compound	space group	case	functional	remark	result	measured
trigonal In₂GaAlP₄	P3m1	mercury incorporated on the aluminum sublattice (HgAl), site fraction 1/4	PET-OMat-S+D3(BJ) (machine-learned potential)	-	substitution energy E$_{sub}$ 1.86 eV	-
rhombohedral Sb$_2$Se$_3$	-	ultrathin sheet, 2 monolayers	PBE+D3(BJ)	-	CBM depth below vacuum 4.90 eV	Sb2Se3 (Pnma): electron affinity 4.15 eV
monoclinic Al$_2$GaInN$_4$	Cm	(010) slab, d$_{slab}$ = 8.1 Å	PBE0@PBE	-	CBM depth below vacuum 3.45 eV	-
monoclinic AlIn$_7$N$_8$	Cm	neutral In self-interstitial, vs. pure elements, 32 atoms/cell	PBEsol+D3(BJ)	doubtful: it includes the strain energy of another functional's geometry	ΔE$_f$ 5.99 eV	-
trigonal InCu$_2$AlO$_4$	P$\bar{3}$m1	-	r²SCAN	-	cell volume per atom 11.8 A^3/atom	-
trigonal SnTiS$_3$Se	P3m1	substitutional P on the Se site, on 1 of 4 sublattice sites	LDA	doubtful: it includes the strain energy of another functional's geometry	substitution energy E$_{sub}$ 1.68 eV	-
trigonal Hf₂SSeTe₂	P3m1	neutral sulfur-site vacancy (VS), 24-atom simulation cell, with respect to the elemental phases	vdW-DF	doubtful: it includes the strain energy of another functional's geometry	ΔE$_f$ 4.71 eV	-
tetragonal Sc$_2$YN$_3$	I4/mmm	(110) slab, d$_{slab}$ = 4.6 Å	RPBE	doubtful: it includes the strain energy of another functional's geometry	surface energy γ 0.85 J m⁻²	-
rutile WO2	P42/mnm	(001) surface, 5.3 Å film	GGA-PBE	-	electron work function 3.78 eV	WO2 (P21/c): work function 4.95 eV
cubic Nb$_3$TaC$_4$	Pm$\bar{3}$m	-	PET-OMat-S (machine-learned potential)	-	bulk modulus B$_0$ 291 GPa	-
orthorhombic In$_4$Cu	Ccce	(110) slab, d$_{slab}$ = 5.4 Å	GGA-PBEsol	-	electron work function 4.19 eV	-
BP	-	(110)-oriented slab, thickness ≈ 10 Å	HSE06@PBE	-	ionization potential 6.02 eV	-
tetragonal Hf$_2$N$_2$O	I4/mmm	neutral Hf vacancy defect, vs. pure elements, 25 atoms/cell	MACE-MPA-0 (machine-learned potential)	-	ΔE$_f$ 9.20 eV	-
monoclinic GaInZn$_2$Sc$_2$O$_8$	Cm	-	GGA-PBEsol	-	Voigt–Reuss–Hill shear modulus 47.37 GPa; Hill-averaged Young's modulus 129.3 GPa; maximum zone-centre phonon frequency ω$_{max}$ of the modelled cell 719.2 cm-1; excess enthalpy over a mechanical mixture of R3m ScZnInO$_4$ and R3m ScZnGaO$_4$ -4.227 meV atom⁻¹	-
monoclinic Ge$_4$STe$_3$	Cm	substitutional Sb on the S site, on 1 of 4 sublattice sites	r²SCAN	-	cell length a 12.07 Å; unit-cell parameter b 8.122 Å; c lattice constant 4.418 Å; avg. dopant–NN distance (3 neighbors) 2.757 Å; per-atom volume change ΔV/V$_0$ 1.005 %	-
Fe3CoNi2	C2/m	-	SevenNet-0 (machine-learned potential)	-	formation energy from the elements -0.05 eV atom⁻¹	-
rhombohedral NaSbSeTe	R3m	-	LDA	doubtful: it includes the strain energy of another functional's geometry	formation energy from the elements -0.53 eV atom⁻¹	-
hexagonal Ti$_3$Si$_3$N$_8$	P$\bar{6}$	substitutional Sb on the Si site, on 1 of 9 sublattice sites	mBJ	-	calculated largest energy gap near the Fermi level 2.148 eV; calculated HOMO-LUMO energy gap ΔE$_{HL}$ 0.000 eV	-
Ruddlesden-Popper PbBa$_2$O$_4$	I4/mmm	(001) slab, d$_{slab}$ = 13.3 Å	GGA-PBEsol	-	surface energy γ 0.60 J m⁻²	-
rhombohedral AlIn$_4$Sb$_5$	R3m	(11$\bar{2}$0) slab, d$_{slab}$ = 6.8 Å	GGA-PBEsol	doubtful: the gap is so narrow that the bands may be crossed or inverted	calculated smallest direct gap 0.427 eV	-
monoclinic Ta$_4$HfC$_5$	C2/m	neutral O at an interstitial site, vs. pure elements, 30 atoms/cell	GGA-PBE	doubtful: it includes the strain energy of another functional's geometry	ΔE$_f$ 2.35 eV	-
cubic NiSbS	P2$_1$3	(001) slab, d$_{slab}$ = 8.8 Å	PET-OMat-S (machine-learned potential)	-	surface energy γ 0.40 J m⁻²	-
galena (PbS)	Fm$\bar{3}$m	(001) slab, d$_{slab}$ = 5.9 Å	HSEsol	-	CBM depth below vacuum 2.65 eV	PbS (Fm-3m): electron affinity 4.6 eV (300 K)
monoclinic Ba$_2$SiGeO$_6$	P2$_1$	-	vdW-DF-cx	doubtful: it includes the strain energy of another functional's geometry	formation energy from the elements -2.79 eV atom⁻¹	-